DFT results

Within RPBE ΔSCF on r2SCAN+rVV10 geometries, a surface Cu atom (bonded to 9 Cu, and to F of the adsorbate; level with the adsorbate-free surface's top heavy atom; one of 7 alike) beside reacted BrF3 (split into Br (on Cu) and 3 × F (on Cu)) on uncovered (111) face of copper (adsorbate coverage of 1.14 per nm²) (remark: its lab check passed, but had no case like this; other products may be lower) is found to have a Cu 2p3/2 core-electron binding energy (CEBE) from EF on a scale anchored to one measured line of 932.38 eV and an EB(Cu 2p3/2) − EB(substrate Cu 2p3/2) of -0.43 eV.